Simulation summary

crystal	space group	functional	remark	average electron effective mass [m_e]
Sr2ZrTiO6	P4/mbm, tetragonal	RPBE+U	doubtful	0.75
ScAsO4	I-4, tetragonal	DFT-PBE	-	2.14